Computed values

[r²SCAN on HSE06 geometries] diamond cubic elemental silicon, complex of a substitutional gold impurity and a substitutional gallium impurity, charge +1, spin 1/2, about Cs symmetry, nucleus: Si with 4 Si at 2.33 to 2.36 Å, 6.14 Å from the atom with the most spin, mean of 2 alike (remark: the isotropic part lacks core polarization): isotropic ²⁹Si hyperfine coupling a = -11.5 MHz, axial ²⁹Si hyperfine coupling b (A∥ = a + 2b) = -3.89 MHz
[PBEsol on HSE06 geometries] 4H-SiC [P63mc], O on C's site next to S on C's site, 4H polytype, charge +1, spin 1/2, on the hexagonal site of C and the hexagonal site of C, about C1 symmetry, nucleus: Si with 3 C at 1.83 to 1.85 Å and 1 S at 2.18 Å, 3.05 Å from the atom with the most spin (remark: probably depends on the cell's size; sensitive to the k-mesh; rough, as it's sensitive to the k-mesh; the isotropic part lacks core polarization): isotropic ²⁹Si hyperfine coupling a = -7.89 MHz, axial ²⁹Si hyperfine coupling b (A∥ = a + 2b) = -4.51 MHz
[DD-PBE0 on HSE06 geometries] α-quartz silicon(IV) oxide [P3_221], complex of carbon at the oxygen position and lithium in an interstitial position, charge 0, spin 1/2, about C1 symmetry, nucleus: Si with 3 O at 1.61 to 1.63 Å and 1 C at 1.83 Å, 1.83 Å from the atom with the most spin (remark: the isotropic part lacks core polarization): isotropic ²⁹Si hyperfine coupling a = 47.2 MHz, axial ²⁹Si hyperfine coupling b (A∥ = a + 2b) = -1.57 MHz
[PBEsol on HSE06 geometries] zinc-blende SiGe [F-43m], interstitial Zn, an ordered alloy, charge +1, spin 1/2, about Td symmetry, nucleus: Si with 4 Ge at 2.40 Å, 4.63 Å from the atom with the most spin, mean of 12 alike (remark: another electronic state than HSE06's; not a gapped ground state in this method; the isotropic part lacks core polarization): isotropic ²⁹Si hyperfine coupling a = 0.09 MHz, axial ²⁹Si hyperfine coupling b (A∥ = a + 2b) = 0.03 MHz
[DFT-HSE06] sinoite (disilicon dinitride oxide), manganese at the silicon position, charge 0, spin 3/2, about C1 symmetry, nucleus: Si with 1 O at 1.62 Å and 3 N at 1.71 to 1.73 Å, 3.03 Å from the atom with the most spin (remark: the isotropic part lacks core polarization): isotropic ²⁹Si hyperfine coupling a = -5.68 MHz, axial ²⁹Si hyperfine coupling b (A∥ = a + 2b) = -0.89 MHz